DFT results

Calculations on CsBH4 (F-43m) with HSE yield a theoretical band gap Eg of 6.9 eV.
Calculations on IrNi5 (P-62m) with HSE yield a magnetic moment per atom of 0.8 Bohr magnetons per atom.
With GGA-PBEsol, we obtain for ordered TaMo0.25W0.75N (I4mm) a volume of 12 Å^3/atom.
Calculations on a sheet of SbSeCl (R-3m) (3 layers) with HSE06+D3 yield a ⟨dNN⟩ of 2.790 Å, a separation of the outermost nuclei along the surface normal of 15.82 Å and a mean interlayer d-spacing of 6.310 Å.
Calculations on a (110)-oriented surface of Mg8La (I4/mmm) (6.8 Å thick film) with HSEsol yield a WF of 3.4 eV.
Calculations on AlGa5P2As4 (C2/m) with GGA-PBEsol (remark: doubtful: the cell and its end members may not have kept one structure) yield an Al3PAs2–Ga3PAs2 mixing energy (Immm endmembers as reference) of 5.562 meV atom⁻¹.
Calculations on Se substituting for As (Se_As) in In6P5As (Pm) (1/4 substitution) with r²SCAN yield a lattice constant a of 7.294 Å, a length of lattice vector b of 4.206 Å, a c-axis lattice parameter of 10.33 Å, an avg. dopant–NN distance (4 neighbors) of 2.729 Å and a relative change in mean atomic volume of 0.881 %.
Calculations on a neutral Sb-on-As antisite (site 1 of 4) in Al7As4Sb3 (Cm) (28-atom cell) with HSE yield a mean outward NN displacement Δr around the defect of 0.140 Å and a maximum host-atom displacement of 0.176 Å.